Computed values

Li2TiWO6 [R3] | PET-OMAD-S (machine-learned potential) | average volume per atom 9.9 A^3/atom
AgBiNb2O6 [Pmm2] | PBE (remark: doubtful: it relaxed to a cell whose proportions differ from the given one's by over 8%) | average volume per atom 13.7 A^3/atom
Zr2CoNiSi4 [Pm], +1.5% biaxial strain in the (001) plane | PBEsol | average volume per atom 14.9 A^3/atom
Li2Mn3VO8 [Cmc21] | PBE+U | average volume per atom 10.3 A^3/atom